Formula & Symmetry & System & Theory & Remark & Result \\
\hline
VRu3 & P63/mmc & - & r2SCAN+SOC & - & volume 13.4 Å³ per atom \\
Sc2B2AlN5 & R3m & - & MACE-MPA-0 (machine-learned potential) & - & volume 8.9 Å³ per atom \\
Bi4Sb2S3 & P-3m1 & +1.5% biaxial strain in the (0001) plane & r2SCAN+D3(BJ) & without LO-TO splitting & top optical phonon 215 cm⁻¹ \\
ordered Hf0.5Zr0.5Ge & R-3m & - & DFT-HSE06 & - & density of states within about 0.2 eV of the Fermi level 0.192 states/eV per atom; mean Fermi velocity 6.340 10⁵ m/s \\